Calculated properties

compound	space group	system	method	remark	result
Sc$_{3}$BiS$_{2}$	Immm, orthorhombic	-	PET-OMAD-S (machine-learned potential)	-	lowest q = 0 optical phonon frequency ν$_{opt}$ (minus sign if imaginary) 58.73 cm⁻¹
C$_{14}$H$_{6}$Mn$_{2}$O$_{6}$	P$\bar{1}$, triclinic	external pressure of 6 GPa	HLE17	doubtful	electron effective mass 6.22 m_0
Hf$_{2}$MnCo$_{3}$	R$\bar{3}$m, rhombohedral	-	PET-OMat-S (machine-learned potential)	-	atomic volume 13.7 Å³/atom
Zr$_{3}$Ru$_{3}$GeSi$_{2}$	P$\bar{6}$2m, hexagonal	-	DFT-HSE06	-	average DOS within approximately ±0.2 eV of the Fermi level 0.362 states/eV per atom
PbBPO$_{5}$	P3$_{1}$21, trigonal	external pressure of 1.5 GPa	r²SCANh	-	theoretical energy gap 5.94 eV
Ca4BiTe2Br	P2	-	PET-OMat-S+D3(BJ) (machine-learned potential)	-	polycrystalline shear modulus in the Voigt-Reuss-Hill approximation 23.16 GPa; Hill-averaged Young's modulus 57.61 GPa; highest Γ-point phonon frequency of the simulation cell 226.2 cm⁻¹; total-energy difference E − E(ordered I4/mmm) 8.490 meV/atom; Hill-averaged Poisson ratio 0.244; polycrystalline longitudinal sound velocity 3.813 km/s
C$_{7}$H$_{7}$NO$_{3}$S	P$\bar{1}$, triclinic	external pressure of 2 GPa	GW (G₀W₀@r²SCAN)	-	theoretical energy gap 4.03 eV
Mg$_{5}$CoS$_{6}$	C2/m, monoclinic	-	optB88-vdW	doubtful: it includes the strain energy of another functional's geometry	ΔE$_{f}$ -1.40 eV per atom